First-principles data

Y<sub>7</sub>Th<sub>2</sub>C<sub>3</sub>N<sub>3</sub>F<sub>6</sub> (Cm), compare: mixture | BEEF-vdW against the same mixture relaxed again | BEEF-vdW decomposition energy ΔE<sub>d</sub> (compound minus competing-phase mixture): 21 meV per atom
Sc<sub>3</sub>Zr<sub>7</sub>W<sub>2</sub>N<sub>12</sub> (C2/m), compare: mixture | BEEF-vdW against the same mixture relaxed again | BEEF-vdW decomposition energy ΔE<sub>d</sub> (compound minus competing-phase mixture): 64 meV per atom